Calculations on Cu1 I5 P1 (P1, no. 1) with r2SCAN+rVV10 yield a ρ_calc of 4.76 g/cm³, an E_hull (compound itself excluded from the hull) of 27 meV per atom, an E_coh per atom of 2.22 eV/atom and an electronic DOS g(E_F) of 0.43 per eV per atom.
Calculations on Ge3 La3 Sc1 (Cc, no. 9) with r²SCAN yield a ρ_calc of 5.97 g/cm³, an E_hull (compound itself excluded from the hull) of 61 meV per atom, an E_coh per atom of 4.83 eV/atom and an electronic DOS g(E_F) of 0.42 per eV per atom.
Calculations on La1 N3 W2 (Cmmm, no. 65) with r²SCAN yield a ρ_calc of 10.85 g/cm³, an E_hull (compound itself excluded from the hull) of 307 meV per atom, an E_coh per atom of 6.42 eV/atom and an electronic DOS g(E_F) of 0.54 per eV per atom.
With r²SCAN, we obtain for Al1 Ba2 La1 O8 Sc2 (Pmc21, no. 26) a ρ_calc of 5.47 g/cm³, an E_hull (compound itself excluded from the hull) of 24 meV per atom and an E_coh per atom of 6.53 eV/atom.
Calculations on As1 Mg6 (R-3, no. 148) with r²SCAN yield a ρ_calc of 2.45 g/cm³, an E_hull (compound itself excluded from the hull) of 233 meV per atom, an E_coh per atom of 1.93 eV/atom and an electronic DOS g(E_F) of 0.36 per eV per atom.
With r²SCAN, we obtain for AgRuTaO5 (P21/c) a ρ_calc of 8.18 g/cm³, an E_hull (compound itself excluded from the hull) of 41 meV per atom, an E_coh per atom of 5.72 eV/atom and an electronic DOS g(E_F) of 0.07 per eV per atom.
With r²SCAN, we obtain for As3 Ba3 Rh1 (P-1, no. 2) (nonmagnetic calculation) a ρ_calc of 6.03 g/cm³, an E_coh per atom of 3.92 eV/atom and an electronic DOS g(E_F) of 0.296 per eV per atom.
Calculations on Ge1 Ni1 O5 Pt1 (Cc, no. 9) with r2SCAN+U yield a ρ_calc of 8.19 g/cm³ and an E_hull (compound itself excluded from the hull) of 71 meV per atom.
With r2SCAN+rVV10, we obtain for Cd1 Cu1 Sb1 Se3 (Cc, no. 9) a ρ_calc of 5.99 g/cm³ and an E_coh per atom of 3.07 eV/atom.
Calculations on Ag2 O4 Zn3 (P1, no. 1) with r²SCAN yield a ρ_calc of 6.55 g/cm³, an E_hull (compound itself excluded from the hull) of 82 meV per atom and an E_coh per atom of 3.45 eV/atom.
With r²SCAN, we obtain for Lu2RuCd (Pm-3m) a ρ_calc of 11.16 g/cm³, an E_hull (compound itself excluded from the hull) of 47 meV per atom, an E_coh per atom of 4.45 eV/atom and an electronic DOS g(E_F) of 0.55 per eV per atom.
Calculations on CuPt2ScO6 (P-1) with r²SCAN yield a ρ_calc of 8.83 g/cm³, an E_hull (compound itself excluded from the hull) of 63 meV per atom and an E_coh per atom of 5.06 eV/atom.
Calculations on CoBe3O (P-4m2) with GGA-PBEsol yield a ρ_calc of 4.32 g/cm³, an E_hull (compound itself excluded from the hull) of 134 meV per atom and an electronic DOS g(E_F) of 0.27 per eV per atom.
With r²SCAN, we obtain for LaIrSi (P213) a ρ_calc of 9.06 g/cm³, an E_coh per atom of 6.33 eV/atom and an electronic DOS g(E_F) of 0.303 per eV per atom.
With r²SCAN, we obtain for F6 Hf1 Sr1 (Fm-3m, no. 225) a ρ_calc of 3.66 g/cm³, an E_hull (compound itself excluded from the hull) of 51 meV per atom and an E_coh per atom of 5.81 eV/atom.
Calculations on Hg1 Li1 Na1 O2 (P4/nmm, no. 129) with r²SCAN yield a ρ_calc of 5.06 g/cm³, an E_hull (compound itself excluded from the hull) of 60 meV per atom and an E_coh per atom of 3.04 eV/atom.
Calculations on Mn1 O4 Pt1 (Fdd2, no. 43) with BEEF-vdW yield a ρ_calc of 8.37 g/cm³.
With r²SCAN, we obtain for K2Hg2O2(O2) (Cmmm) a ρ_calc of 6.31 g/cm³, an E_hull (compound itself excluded from the hull) of 75 meV per atom and an E_coh per atom of 2.54 eV/atom.
Calculations on Li1 N2 V1 (Pmc21, no. 26) (nonmagnetic calculation) with r²SCAN yield a ρ_calc of 3.55 g/cm³ and an E_coh per atom of 4.94 eV/atom.
With r2SCAN+U, we obtain for Na2NiO2 (I4/mmm) a ρ_calc of 3.27 g/cm³ and an E_hull (compound itself excluded from the hull) of 56 meV per atom.
Calculations on TiIn2C (P4/nmm) with r²SCAN yield a ρ_calc of 6.65 g/cm³, an E_coh per atom of 4.75 eV/atom and an electronic DOS g(E_F) of 0.29 per eV per atom.
Calculations on Mo1 Se1 (C2/m, no. 12) with r²SCAN yield a ρ_calc of 7.13 g/cm³, an E_hull (compound itself excluded from the hull) of 46 meV per atom, an E_coh per atom of 4.59 eV/atom and an electronic DOS g(E_F) of 0.08 per eV per atom.
Calculations on Fe4 Mn2 O9 (C2/c, no. 15) with r2SCAN+U yield a ρ_calc of 5.20 g/cm³ and an E_hull (compound itself excluded from the hull) of 25 meV per atom.
With r2SCAN+U, we obtain for Fe1 Mn2 O6 Ru1 (R-3, no. 148) a ρ_calc of 5.61 g/cm³ and an E_hull (compound itself excluded from the hull) of 27 meV per atom.